Computed values

r2SCAN gives a neutral missing Fe atom (VFe) in TiW2MnFe5Al3 in I-4m2 (Fe-rich) a formation enthalpy of 1.65 eV. r²SCAN+rVV10 gives silver bismuth sulphide (113) in P4/mmm (remark: perhaps lowered by a distortion) an E_surf of 0.47 J m⁻². r²SCAN+rVV10 gives Bi7Te5 in P-3m1 a D_calc of 8.39 g/cc, an atomization energy per atom of 2.69 eV atom⁻¹ and an electronic density of states at the Fermi level N(EF) of 0.317 per eV per atom. HSE06 gives Zn2Be3GeSi4N10 in Pmc21 a ΔEf of -0.96 eV atom⁻¹. HSE06 gives RaSn2O5 in P-1 a ΔEf of -1.95 eV atom⁻¹. r2SCAN gives CdInAsTe (010) in Pmn2_1 an E_surf of 0.26 J m⁻². r2SCAN predicts that LaMg2TaO6 (001) in P4_2/n (against: GaAs) (remark: about 1.8 eV more on a face of like energy) has a semilocal ionization energy of 5.42 eV and a χ (semilocal DFT) of 0.98 eV. r2SCAN predicts that a H interstitial defect (H_i) in FeSi64 in P-43m has an E_bind (single H interstitial) of -0.97 eV, a V(host + one H atom) − V(host) of 7.0 Å³ and a change in the cell's net magnetic moment due to a single hydrogen interstitial of 1 μ_B. r2SCAN predicts that W18O53 in P-1 has an average volume per atom of 14.1 Å³/atom. r2SCAN gives La4Sn3 in I-43d a shear modulus of 28 GPa and an elastic modulus of 71 GPa. r2SCAN predicts that Li5Ba6Cu5MgGe4Si2S24 in P1 has an incompressibility of 46 GPa. HSE06 gives SrAs in Immm a calculated bandgap of 0.41 eV. r2SCAN predicts that La2HfZrTa2O12 in Pc has a D_calc of 7.56 g/cc and an atomization energy per atom of 7.49 eV atom⁻¹. r2SCAN gives the (110) surface of Zr3Ni6Al2 in Im-3m (no spin) an E_surf of 2.07 J m⁻². r2SCAN predicts that Ni2VPb in Pmm2 has a D_calc of 9.52 g/cc, an energy relative to competing phases of 137 meV/atom, an atomization energy per atom of 4.23 eV atom⁻¹ and an electronic density of states at the Fermi level N(EF) of 0.68 per eV per atom. r2SCAN gives Rh3PdIn4 (213) in I4/mmm an E_surf of 1.22 J m⁻². r2SCAN gives MnFe4NSe4 in P2/c a net magnetic moment μ of 0.00 Bohr magnetons per atom. r²SCAN+rVV10 gives Rb2Cd2BrCl5 in Pmc2_1 a ΔEf of -1.75 eV atom⁻¹. r²SCAN+rVV10 predicts that Co3PdTe4 in P-42m has a maximum on-site magnetic moment of 1.76 μ_B, a saturation magnetic polarisation Js of 0.00 T, an abs(P(EF)) of 0.00 % and an energetic preference for ferromagnetism over the lowest-lying alternative ordering of -15 meV per magnetic atom. r2SCAN predicts that Pa4N5Te3 in P4/nmm has a ΔEf of -1.77 eV atom⁻¹. r2SCAN gives Sc5Ir4Si10 in P4/mbm a net magnetic moment μ of 0.00 Bohr magnetons per atom. r2SCAN predicts that KHf2S4 (001) in Pnma has a vacuum work function of 3.20 eV. r²SCANh gives MgZn2N2 in P-3m1 an average volume per atom of 10.8 Å³/atom. G0W0 from r²SCAN, with the vacuum from r²SCAN predicts that Sr4Sm4Ga3AlO16 (001) in P-1 (against: CdTe) (remark: 4f levels left out) has an ionization energy (G0W0) of 5.82 eV and a G0W0 electron affinity of -0.45 eV.